DFT results

With r2SCAN, we obtain for CaGa4 (space group C2/m) a mass density of 5.34 g/cm3, an E_compound − E_competing phases of -27 meV atom⁻¹, a cohesive energy Ec of 3.11 eV per atom and a DOS at EF of 0.15 per eV per atom.